cluster of 5 nickel atoms on hydroxylated monoclinic HfO2(-111) with 2.3 terminal OH per nm² and 2.3 bridging OH per nm², lowest total energy among the structures sampled, no cluster-surface reaction by r2SCAN+rVV10 (remark: this method missed its lab check; rests on an intact structure that is metastable against reacting with the surface) -> energy to split into adsorbed clusters of 3 and 2 atoms 1.28 eV